Simulation summary

formula & symmetry & system & theory & remark & result \\
\hline
hydroxylated m-ZrO$_2$($\bar{1}$11) with 4.5 × 10¹⁴ bridging OH/cm² & - & reaction O-H* + MoO2Cl2 → O-MoO2Cl* + HCl at a full inhibitor layer of trimethoxy(propyl)silane (bound by Si(nPr)(OMe)3 + H* → SiC5H13O2* + CH4O; 2.3 per nm²), less one molecule per cell,, lateral cell area 1.33 nm², under 10 Pa of gas & transition-state theory on optB88-vdW//r²SCAN+rVV10 & not checked against measurements; with estimated vibrations & Arrhenius desorption energy E$_{des}$ of the gaseous product, T = 400 °C 0.45 eV; log10 of the rate coefficient for desorption of the gaseous product in s⁻¹ at 400 °C 11.9 \\
Ti5Al2C3 & R-3m & r2SCAN structure & r²SCAN + Boltzmann transport with a constant mean free path & not checked against measurements & orbital magnetoresistance with the field perpendicular to the current (three-axis average, field × mean free path = 100 T nm) 3.0 %; orbital magnetoresistance with the field perpendicular to the current (three-axis average, field × mean free path = 1000 T nm) 92 %; three-axis-averaged longitudinal orbital magnetoresistance at Bλ = 100 T·nm 1.5 %; three-axis-averaged longitudinal orbital magnetoresistance at Bλ = 1000 T·nm 20 % \\
B-substituted wurtzite Al$_{0.75}$Sc$_{0.25}$N (2.08% cation-site substitution) & - & stress-free, Al$_{35}$Sc$_{12}$BN$_{48}$ SQS supercell, one configuration & HSE06 & - & open-circuit LA velocity along c, v$_L$^D 9.35 km/s \\
oxygen vacancy in amorphous In–Ga–Zn–O (In:Ga:Zn = 1:3:6) & - & mean for O sites with a first coordination shell of 1 In, 2 Ga and 1 Zn & r2SCAN & a learned potential made the glass; not checked against measurements & site energy relative to the O-site mean in charge state +2 -0.16 eV \\
Al(C2H5)2Cp adsorbed on Al/Ni-terminated NiAl(110) & - & - & detailed balance with unit sticking on rev-vdW-DF2 & this method missed its lab check on binding energies; some starts fell apart, so it may be short-lived & log10(k$_{des}$/s⁻¹) at 200 °C 5.0; log10(k$_{des}$/s⁻¹) at 300 °C 7.5; log10(k$_{des}$/s⁻¹) at 400 °C 9.2 \\
gas-phase protolysis Cu(Me-amd) + N2H4 → Cu(NH2NH) + HMe-amd & - & HMe-amd: N,N'-dimethylacetamidine, Me-amd: N,N'-dimethylacetamidinate & r²SCAN-D4//ωB97X-D3(BJ) & the same calculation in ωB97M-V missed its lab check on transition metals' reaction enthalpies & molar reaction enthalpy Δ$_r$H at T = 298 K 47.8 kJ mol⁻¹ \\
a free-standing (110) film of 6 cation layers cut from tetragonal (P42/nmc) Hf0.5Zr0.5O2 & - & indexed on a 3.6 × 3.6 × 5.2 Å cell, Hf and Zr in alternate planes, at +1.5% biaxial strain, bare, held to its symmetry & PBEsol on r²SCAN+rVV10 geometries & not checked against measurements; keeps its phase only while its symmetry is held & E$_{surf}$ (mean of both faces, relative to the equally strained crystal) 1.95 J m⁻²; energy with respect to strain-free monoclinic bulk (P21/c) 677.9 meV per cation; absolute vacuum-level difference between the two surfaces 0.00 eV \\
amorphous In-Ga oxide (In:Ga = 3:1) & - & O atom (bonded to 2 In and 1 Ga; 3.27 Å from the defect) at interstitial H (charge -1; as a hydroxyl; nearest metals Ga at 2.5 Å, Ga at 2.5 Å, In at 2.5 Å, In at 2.6 Å and In at 2.7 Å) & r2SCAN & not checked against measurements; a learned potential made the glass; metals trap two of the electrons, and in HSE06 such forms are almost never as stable as charge +1; without the cell's charged background, about 0.2 eV higher per unit of positive charge; with the core hole its sign may differ & initial-state O 1s core-level binding energy shift relative to the O average in the defect-free film -0.04 eV; O 1s binding energy shift without final-state effects, relative to the same atom in the absence of the defect 0.00 eV \\
a-InGaZnO$_4$ cooled at a rate of 270 × 10¹² K/s & - & O atom (bonded to 1 In and 2 Zn; 3.47 Å from the defect) at an O vacancy holding one H (charge +1; as H on metal; the missing O was bonded to 1 In, 1 Ga and 2 Zn; nearest metals Ga at 1.9 Å, Zn at 2.4 Å, Zn at 2.5 Å, In at 2.8 Å and Ga at 3.3 Å) & r2SCAN & such values missed their lab check; a learned potential made the glass & ¹⁷O quadrupolar coupling constant C_Q 4.95 MHz; quadrupolar asymmetry 0.48 \\
HBr_ads → Br_ads + H_ads on Mo$_3$Si(110), Si-terminated & - & - & rev-vdW-DF2 & not checked against measurements & Δ$_r$E for separately adsorbed species -0.98 eV \\
polar orthorhombic (Pca21) Hf0.5Zr0.5O2 with Al on 12.5% of the cation sites, Si on 6.25% of the cation sites and compensating vacancies on 3.12% of the O sites & - & stress-free, one quasi-random Hf13Zr13Al4Si2O62 cell & LDA & not checked against measurements; uncertain, as one strain is very soft & Hill bulk modulus, B$_H$ 198 GPa; shear modulus (Voigt–Reuss–Hill average) 72 GPa \\
ruthenium aluminide & Pm$\bar{3}$m, cubic & Cu diffusion by exchange with a vacancy, Al-site substitutional–vacancy pair, vacancy also on the Al site & RPBE on r²SCAN geometries & not checked against measurements; a structure wasn't relaxed in its final electronic state; the vacancy wasn't relaxed in its final electronic state & solute–vacancy binding energy (positive = attractive) 0.19 eV \\
the gas-phase dissociative ionization e⁻ + Bi(SiH3)3 → Bi(SiH3)2 + SiH3⁺ + 2 e⁻ & - & - & CCSD(T)//ωB97X-D3(BJ) & not checked against measurements & reaction threshold energy from thermochemistry at 0 K 10.30 eV \\
L12 Al3Sc(111) / one sheet of graphene / L12 Al3Sc(111) junction & - & listed from the bottom up, matched at 3:16:3 surface cells, strained by up to 0.9%, each crystal's close-packed rows turned from the last one's by 30° then 30°, the two leads aligned, taking the sheet's zigzag rows & r²SCAN+rVV10 & an idealized interface & net Bader charge per unit area of the lower Al$_3$Sc 0.3 e/nm²; net Bader charge per area of the graphene -0.6 e/nm²; net Bader charge per area of the upper Al$_3$Sc 0.3 e/nm² \\
dissociation of adsorbed CH$_3$N(CH$_2$)NH$_2$ into adsorbed CH$_3$N(CH)NH$_2$ and H on Ni(111) & - & - & rev-vdW-DF2 & this method missed its lab check & activation energy (E$_a$) relative to the adsorbed reactant state 0.59 eV \\
CdI2-type hafnium disulfide & - & Ta interstitial (Ta$_{\mathrm{i}}$) & r²SCAN+rVV10 & - & shortest Ta–S bond length, q = +5 2.45 Å; shortest Ta–S bond length, q = +4 2.47 Å; shortest Ta–S bond length, q = +2 2.51 Å; shortest Ta–S bond length, q = +1 2.52 Å; shortest Ta–S bond length, q = 0 2.52 Å \\